{"formula": "bare NiSi (010) substrate (Pnma axes, b < a, c)", "case": "surface Ni atom (bonded to 4 Si, and to C of the adsorbate; level with the adsorbate-free surface's top heavy atom) beside reacted CF2 (split into CF (on Ni and Si) and F (on Si)), adsorbate coverage of 0.89 per nm²", "xc": "r2SCAN ΔSCF on r2SCAN+rVV10 geometries", "remark": "its lab check passed, but had no case like this; the thin slab distorts; the surface is metastable, as it has a lower form; its calibration, in a metal, may not carry over; other products may be lower", "Ni 2p3/2 BE (vs. E_F, one-point calibration to experiment) [eV]": 853.02}
{"formula": "NiAl(110) (clean surface)", "case": "surface Ni atom (bonded to 6 Al and 4 Ni, and to Si of the adsorbate; 0.1 Å below the adsorbate-free surface's top heavy atom) beside intact adsorbed SiH3, adsorbate coverage of 1.08 per nm²", "xc": "PBEsol ΔSCF on r2SCAN+rVV10 geometries", "remark": "its lab check passed, but had no case like this", "Ni 2p3/2 BE (vs. E_F, one-point calibration to experiment) [eV]": 853.08, "ΔBE(Ni 2p3/2) vs. the substrate peak [eV]": 0.21}